GaN(0001) with 75% of the surface Ga atoms terminated by NH₂ and 25% by NH₃, after replacement of 5.7 NH₂/nm² with Cl, 1.05 nm² surface cell by HSE06//r2SCAN+rVV10 (remark: the polar slab has an unscreened field) -> ΔE_vac vs. the unmodified surface (referenced to the potential deep in the slab) 1.35 eV
4H-SiC(000-1), with one H on each top C atom, after replacing 6.1 H per nm² by Br, 0.98 nm² cell by rev-vdW-DF2//r2SCAN+rVV10 (remark: on the hexagonally stacked one of this polytype's two terraces; r2SCAN+rVV10 missed its lab check on level shifts) -> ΔE_vac vs. the unmodified surface (referenced to the potential deep in the slab) 1.53 eV
initially bare β-Si3N4(10-10), after adsorbing 3.0 HBr per nm², 1.32 nm² cell by RPBE//r2SCAN+rVV10 (remark: a rebuilt layer, which a real surface needn't reach) -> ΔE_vac vs. the unmodified surface (referenced to the potential deep in the slab) -0.43 eV
HCl-modified AlN(0001) (1.0 HCl adsorbed per nm², top Al initially 75% OH-capped and 25% H₂O-capped), 1.00 nm² surface cell by RPBE//r2SCAN+rVV10 (remark: a rebuilt layer, which a real surface needn't reach; the polar slab has an unscreened field; the starting surface has a lower form) -> ΔE_vac vs. the unmodified surface (referenced to the potential deep in the slab) 0.79 eV
α-quartz SiO2(0001) with 9.7 F per nm², after adsorbing 4.2 HF per nm², 1.44 nm² cell by r2SCAN+rVV10 (remark: a rebuilt layer, which a real surface needn't reach) -> ΔE_vac vs. the unmodified surface (referenced to the potential deep in the slab) 0.06 eV
initially bare rutile SnO2(110), after replacing 4.7 O per nm² by S, 1.29 nm² surface cell by HSE06//r2SCAN+rVV10 (remark: sensitive to the slab's thickness) -> ΔE_vac vs. the unmodified surface (referenced to the potential deep in the slab) -0.53 eV
HBr-covered MgO(100) (11.4 HBr/nm², initially bare), 1.41 nm² surface cell by HSE06//r2SCAN+rVV10 (remark: a rebuilt layer, which a real surface needn't reach) -> ΔE_vac vs. the unmodified surface (referenced to the potential deep in the slab) 3.22 eV
a rearranged form of hydroxylated tetragonal SrTiO3(001), SrO-ended, with OH that bridge two Sr and lattice OH, after replacing 0.8 OH per nm² by Br, 1.21 nm² cell by HSE06//r2SCAN+rVV10 -> ΔE_vac vs. the unmodified surface (referenced to the potential deep in the slab) 0.85 eV
initially bare GaAs(110), after adsorbing 13.3 H per nm², 1.35 nm² cell by HSE06//r2SCAN+rVV10 (remark: a rebuilt layer, which a real surface needn't reach; r2SCAN+rVV10 missed its lab check on level shifts) -> ΔE_vac vs. the unmodified surface (referenced to the potential deep in the slab) -0.52 eV